Calculated properties

Crystal	Space group	System	Functional	Result
tetragonal NbRu₅NiAl₅ intermetallic	I4̄m2	neutral Al-site vacancy (site 2 of 3), 24-atom cell, from the pure elements	GGA-PBEsol	ΔE_f 4.1 eV
Ta4Pd	Fmmm	-	GGA-PBEsol	bulk modulus K 211 GPa